Simulation summary

Mo1 W2(110) surface (space group Cmme), slab thickness = 6.4 Å by DFT-LDA -> E_surf 3.83 J m⁻²
C2 Ge1 Si2 Sn1(010) surface (space group Cm), slab thickness = 6.9 Å by DFT (PBEsol) -> E_surf 1.34 J m⁻²
MnCoGe (space group P63/mmc), (11-20) surface, 4.0 Å film by MACE-MPA-0 (machine-learned potential) -> E_surf 1.42 J m⁻²
F2 Li1 Rb1(001) surface (space group C2/c), slab thickness = 11.6 Å by DFT (PBEsol) -> E_surf 0.40 J m⁻²
AlSb (space group F-43m), (110) surface, 11.0 Å film by DFT-LDA (remark: doubtful: it includes the strain energy of another functional's geometry) -> E_surf 0.71 J m⁻²
O2 Ti3(10-11) surface (space group R-3c), slab thickness = 4.2 Å by MACE-MPA-0 (machine-learned potential) -> E_surf 1.61 J m⁻²
O6 Sr2 Ti1 Zr1(100) surface (space group I4/m), slab thickness = 5.7 Å by DFT (PBE) -> E_surf 0.82 J m⁻²
Ga3 P1 Sb2(010) surface (space group Imm2), slab thickness = 12.7 Å by DFT (PBE) -> E_surf 0.44 J m⁻²
Nb2CP MAX phase(11-20) surface, slab thickness = 6.5 Å by DFT (PBEsol) -> E_surf 2.75 J m⁻²
Ag2 In3(0001) surface (space group P-3m1), slab thickness = 17.5 Å by DFT (PBEsol) -> E_surf 0.49 J m⁻²
ZnHg2S2Se (space group P3m1), (11-20) surface, 8.3 Å film by PET-OMat-S (machine-learned potential) -> E_surf 0.12 J m⁻²
Ge2 Th1(100) surface (space group Cmmm), slab thickness = 8.0 Å by DFT (PBEsol) -> E_surf 1.24 J m⁻²